Calculated properties

When interstitial Ni at the perfect screw dislocation in GaP (F-43m) (Burgers vector 1/2⟨110⟩, line along ⟨110⟩, core structure: glide set, reconstructed with a double period, one defect per 15.4 Å of line) is calculated with r2SCAN (remark: this method missed its lab check in Si), the defect–dislocation interaction energy, attraction counted as positive, Fermi energy 0.16 eV above the valence band edge is 1.13 eV and the defect–dislocation interaction energy, attraction counted as positive, Fermi energy 1.38 eV above the valence band edge is 1.54 eV.
We ran RPBE on r²SCAN geometries on Rh migration by the vacancy mechanism in VN (P-6m2) (on N's site, paired with a vacancy of N) (remark: the same calculation in r2SCAN missed its lab check; may not be converged with the cell's size; an upper bound) and found that its extrinsic diffusion activation energy (fixed vacancy concentration) is 2.21 eV.
We ran PBEsol on HSE06 geometries on Hf on Al's site next to Hf on Al's site in wurtzite AlN (P63mc) (charge +1, spin 1/2, about Cs symmetry, nucleus: Al with 4 N at 1.88 to 1.90 Å, 5.34 Å from the atom with the most spin) and found that its aluminum-27 nuclear quadrupole coupling eQV_zz/h is 1.61 MHz and its site spin magnetisation (Voronoi-cell integration) is 0.004 electrons.
When Ta(CH3)3Cl2(ads) → Ta(CH2)(CH3)2Cl2(ads) + H(ads) on Al3Ta(110) (Al termination, Ta precoverage 17.9 nm⁻²) (simulation cell of 1.4 nm² in the surface plane) is calculated with RPBE//rev-vdW-DF2 (remark: it binds differently on the clean surface), the transition-state destabilization relative to the clean surface, both energies referenced to the gas (positive = less stable) is -4.76 eV.
When cubic zirconium nitride (No. 225) (uniaxial tension along [111] superimposed on a constant hydrostatic pressure of 8 GPa, other stress components relaxed, stress and strain relative to the hydrostatic state) is calculated with RPBE, the σ_true at 1% tensile strain is 3.14 GPa, the σ_true at 2.5% tensile strain is 7.87 GPa, the σ_true at 5% tensile strain is 15.7 GPa, the σ_true at 7.5% tensile strain is 23.5 GPa, the σ_true at 10% tensile strain is 31.3 GPa and the σ_true at 12.5% tensile strain is 38.9 GPa.
When a surface O atom (bonded to Si, and to In of the adsorbate; accepting an H bond from O; 0.3 Å below the adsorbate-free surface's top heavy atom) beside the adsorbed product of the step O-H* + InMe3 → O-InMe2* + CH4 on low quartz SiO2(10-10) with 7.6 vicinal hydroxyls per nm² (adsorbed at a surface density of 0.76 × 10¹⁴ per cm²) is calculated with r²SCAN on r²SCAN+rVV10 geometries (remark: the product may have lower forms), the Bader effective charge of oxygen in the ground state is -1.51 e and the final-state Bader charge of O, including the core-hole charge is -0.86 e.
When a free-standing (111) slab, 1.13 nm thick, of cubic platinum (No. 225) (5 atomic layers thick, top surface covered by an ordered oxygen overlayer at 7.5 atoms nm⁻², T = 300 K, current ∥ [1-21]) is calculated with PBEsol (remark: not checked against measurements), the conductance per unit width in the ballistic limit is 17.7 G₀/nm, the ballistic electrical conductance divided by cross-section area is 1.21 ×10¹⁵ S/m², the ballistic conductance per unit area relative to bulk is 0.560, the σ/σ_bulk (same constant τ) is 0.356 and the G_bal/G_bal,clean along the same crystal direction is 0.652.
We ran RPBE on r²SCAN geometries on interstitial Re (Re_i) diffusion in trigonal divanadium nitride (No. 162) (remark: not checked against measurements) and found that its migration barrier within the (001) plane is 1.68 eV, its upper bound on the barrier to 3D long-range migration, E_m is 2.39 eV and its solution energy at the highest saddle point, relative to bulk Re is 7.53 eV.
We ran r²SCAN+rVV10//rev-vdW-DF2 on the reaction Ir(EtCp)(cod)* → Ir(cyclo[CCH2CH2CHCHCH2CH2CH])(EtCp)* + H* on Ir(211) precovered with 7.7 NH per nm² (1.82 nm² cell, cod: 1,5-cyclooctadiene) (remark: the same calculation in rev-vdW-DF2 missed its lab check on clean surfaces' barriers; any barrier to entering the layer is left out) and found that its E_TS − E(gas-phase reactant) is -0.48 eV.
When gaseous BF2(NH2) (name: aminodifluoroborane) is calculated with binary-encounter-Bethe (BEB) theory on G0W0 levels//ωB97X-D3(BJ) (remark: not checked against measurements), the Maxwellian EII rate coefficient at kT_e = 2 eV is 4.1e-17 m³/s, the Maxwellian EII rate coefficient at kT_e = 3 eV is 4.7e-16 m³/s, the Maxwellian EII rate coefficient at kT_e = 5 eV is 4.2e-15 m³/s and the Maxwellian EII rate coefficient at kT_e = 10 eV is 3e-14 m³/s.
We ran HSE06 on r²SCAN geometries on an O atom (bonded to 4 Zn; 3.05 Å from the defect) at interstitial H (charge -1; as a hydroxyl; nearest metals Zn at 2.5 Å, Zn at 2.6 Å, Zn at 2.6 Å, Zn at 2.7 Å and In at 2.7 Å) in indium zinc oxide (amorphous, 1 In per 5 Zn) (remark: such values missed their lab check; a learned potential made the glass; it may ionize in a larger cell; metals trap two of the electrons, and in HSE06 such forms are almost never as stable as charge +1; includes a lasting rearrangement of the glass) and found that its ¹⁷O C_Q is 1.39 MHz.
When gaseous In(NMe3)⁻ (triplet, in loosely held pieces, anion of: (trimethylamine)indium) is calculated with ωB97X-D3(BJ), the ZPVE is 3.297 eV.